{"formula": "InGaAlP3", "sg": "Imm2, no. 44", "xc": "GGA-PBEsol", "hole mass (harmonic mean over directions) [m_e]": 0.232, "shear modulus (Hill average) [GPa]": 42.01, "Young's modulus (Hill average) [GPa]": 107.0, "Poisson's ratio (Hill average)": 0.274, "Vickers hardness (empirical estimate) [GPa]": 6.343}
{"formula": "InB2N2P", "sg": "P3m1, no. 156", "xc": "GGA-PBE", "hole mass (harmonic mean over directions) [m_e]": 0.289}
{"formula": "cubic ZnTe", "case": "ε_biax = -1% in the (110) plane", "xc": "GGA-PBE", "hole mass (harmonic mean over directions) [m_e]": 0.197, "experiment": "unstrained ZnTe (F-43m): hole mass 0.65 m_e (298 K)"}
{"formula": "rutile SnO2", "sg": "P42/mnm", "xc": "GLLB-SC", "hole mass (harmonic mean over directions) [m_e]": 1.731}